Computed values

According to HSE06 hybrid DFT, HgCdSTe (space group P3m1) (-1.2% uniaxial strain along [0001]) has a calculated band gap of 0.46 eV.

According to revTPSS, Ga3AlP4 (space group R3m) has an effective mass of electrons of 0.39 m0.

At the revPBE level, NbTiSi<sub>4</sub> (space group Amm2) shows a calculated band gap of 0.00 eV.

At the DFT-LDA level, Sc3CoC4 (space group Immm) (-3% uniaxial strain along [100]) shows a N(E) within ~0.2 eV of E<sub>F</sub> of 0.403 states/eV per atom, a total energy per atom referenced to zero strain of 8.143 meV per atom and a σ (uniaxial, tension positive) of -8.159 GPa.